Calculated properties

PBEsol gives BaCuZn3 (I4mm) a bulk modulus B of 54 GPa.
LDA predicts that KNa2Sb (Fm-3m) has a bulk modulus B of 24 GPa.
MACE-MPA-0 (machine-learned potential) predicts that ordered Ga0.2Al0.8As (I-4m2) has a bulk modulus B of 81 GPa.
PET-OMAD-S+D3(BJ) (machine-learned potential) gives HgZn4Se4Te (Imm2) a bulk modulus B of 62 GPa.
rVV10 gives GaAl2Te3 (C2/m) a bulk modulus B of 24 GPa.
HSE06 gives PtPd2Cu (P4/mmm) a bulk modulus B of 188 GPa.
PBEsol predicts that YRh2PtB (P4/mmm) has a bulk modulus B of 203 GPa.
PBEsol predicts that SrCa3N2Br2 (Pm) has a bulk modulus B of 57 GPa.
PBEsol predicts that YScAl4 (F-43m) has a bulk modulus B of 88 GPa.
MACE-MPA-0 (machine-learned potential) gives BaNbRhAs2 (I-4m2) a bulk modulus B of 80 GPa.
PBEsol predicts that Cu4SiGeTe6 (Cm) has a bulk modulus B of 60 GPa.
PBEsol predicts that Y2PtP (Amm2) has a bulk modulus B of 110 GPa.
PET-OMAD-S (machine-learned potential) predicts that AuSbO4 (C2/c) has a bulk modulus B of 44 GPa.
PBEsol predicts that Mg4ZnCdSe6 (P1) has a bulk modulus B of 50 GPa.
HISS predicts that Be4CdTe5 (I-4m2) has a bulk modulus B of 58 GPa.
PBEsol gives KNaHgTe2 (I-4m2) a bulk modulus B of 20 GPa.
MACE-MPA-0 (machine-learned potential) predicts that YWO4 (C2/c) has a bulk modulus B of 144 GPa.
SG4 predicts that TlAlPAs (R3m) has a bulk modulus B of 64 GPa.
PBEsol gives Ca2Hf3O8 (C2/m) a bulk modulus B of 123 GPa.
MACE-MPA-0 (machine-learned potential) gives Ba3LaO4 (I4/mmm) a bulk modulus B of 61 GPa.
HSE06 gives Al4GaN5 (R-3m) a bulk modulus B of 275 GPa.
PET-MAD-S 1.6+D3(BJ) (machine-learned potential) gives RbLiCdS2 (I-4m2) a bulk modulus B of 29 GPa.
SevenNet-0 (machine-learned potential) predicts that CaVB4 (P6/mmm) has a bulk modulus B of 209 GPa.
PET-OMAD-S (machine-learned potential) predicts that tantalum tetratelluride (P4/mcc) has a bulk modulus B of 34 GPa.